crystal & symmetry & system & theory & work function [eV] \\
\hline
orthorhombic Pd$_{2}$Al intermetallic & Pnma & (001)-oriented surface, 11.7 Å thick & LDA & 4.77 \\
tetragonal Rh$_{8}$Ni intermetallic & I4/mmm & (110)-oriented surface, 11.3 Å thick & PBEsol & 5.24 \\
tetragonal SrCa$_{2}$Zn$_{2}$ intermetallic & I4/mmm & (100)-oriented surface, 9.8 Å thick & HSE06 & 2.73 \\
tetragonal calcium lanthanum nitride (CaLa$_{4}$N$_{4}$) & I4/m & (001)-oriented surface, 7.9 Å thick & r2SCAN+SOC & 2.17 \\
cubic ScZrRuCo intermetallic & F-43m & (110)-oriented surface, 11.2 Å thick & LDA & 4.25 \\
tetragonal Nb$_{4}$Sn$_{3}$ intermetallic & I4/mmm & (101)-oriented surface, 10.6 Å thick & r2SCAN & 3.67 \\
monoclinic NiAu$_{2}$Sn$_{4}$ intermetallic & C2/m & (110)-oriented surface, 7.7 Å thick & r2SCAN & 4.34 \\
VO & P4/nmm & (001) surface, 17.9 Å film & PBEsol & 2.84 \\
orthorhombic TiTaW$_{2}$ intermetallic & Imm2 & (010)-oriented surface, 9.0 Å thick & r2SCAN & 4.81 \\
Sr2Ag2In & C2/c & (010) surface, 9.1 Å film & mBEEF & 3.02 \\
tetragonal W$_{3}$RuIr$_{2}$ intermetallic & P4/mmm & (101)-oriented surface, 8.0 Å thick & r2SCAN & 4.64 \\
orthorhombic barium silver silicide (BaAgSi) & Immm & (100)-oriented surface, 4.5 Å thick & r2SCAN+SOC & 2.99 \\
tetragonal ZrIr$_{2}$In intermetallic & I4/mmm & (100)-oriented surface, 8.6 Å thick & HSE06 & 4.10 \\
ScNbGe & I4/mmm & (001) surface, 22.2 Å film & HSE06 & 2.89 \\
tetragonal scandium ruthenium cobalt phosphide (ScRuCoP$_{2}$) & I-4m2 & (100)-oriented surface, 7.6 Å thick & r2SCAN & 4.44 \\
Ti7Co6 & R-3m & (10-11) surface, 4.2 Å film & PBEsol & 3.95 \\